HfPtO4 (C2/m); MS-PBEl (remark: doubtful); effective mass of electrons 3.65 mₑ
TiWN (P4/nmm); r²SCAN; ρ 11.39 g/cm³; ⟨d_NN⟩ 2.058 Å; cell length a 3.085 Å; c 7.526 Å; avg. 1NN shell distance (W site) 2.074 Å